Task: estimate the DFT-r2SCAN result for YAgTe2 (space group P-3m1).
Answer: ε(0) 23.2

Q: What does DFT-PBEsol give for orthorhombic Al3 P1 Sb2 (space group Imm2) (remark: without LO-TO splitting)?
A: The highest optical phonon frequency at Γ is 410 1/cm.